Calculated properties

Within r2SCAN+U, Cs₂KCeBr₆ in Fm3̄m is found to have a volume of 43.2 Å³ per atom.

HfAgAuZn in F4̄3m was studied in r2SCAN meta-GGA, where its energy of formation equals -0.26 eV per atom.

Ca₂Ir₅Ga₄ in Fmmm was studied in r2SCAN meta-GGA, where its field gradient Vzz (Ca) equals -1.43 ×10²¹ V/m², its field gradient's asymmetry (Ca) equals 0.50, its quadrupole coupling size (Ca) equals 1.42 MHz, its highest NQR line (Ca) equals 0.295 MHz, its field gradient Vzz (Ga) equals -11.7 ×10²¹ V/m² and its field gradient's asymmetry (Ga) equals 0.68.

YSc₃Se₄ in Cmmm was studied in r2SCAN meta-GGA, where its width of hyperbolic range equals 0.00 eV and its mean interband ε2 from 800 to 2500 nm equals 3.4.